Simulation summary

With DFT-HSE06, we obtain for a Lu_Bi center (3-fold site) in pilsenite (Bi4Te3) (substitution level 1/16) (remark: doubtful: it includes the strain energy of another functional's geometry) a substitution energy of -0.65 eV.